Simulation summary

formula & system & theory & remark & Si 2p core-level shift relative to the mean binding energy inside defect-free Si [eV] \\
\hline
SiO$_{2}$/Si(110) interface & Si atom (bonded to 1 H at 1.60 Å, 1 O at 1.61 Å and 2 Si at 2.29 to 2.33 Å; bonded to the added H; 1.2 Å into the Si from the interface) at interstitial H (charge +1; 1.7 Å into the Si from the interface) in a stack & r2SCAN ΔSCF on HSE06 geometries & atoms' shifts narrowly missed their lab check; one small model of the interface; a final state kept from drawing electrons into an empty level; the frozen core made Si's shifts 12% too large in test molecules & 2.03 \\